Compound, Symmetry, Method, Result
Ba3Np2O7, I4/mmm, r2SCAN+U, magnitude of ms(Np) with SOC 2.45 μ_B
Ba2CaAu4Sn3, P-4m2, r²SCAN, heat of formation -0.71 eV per atom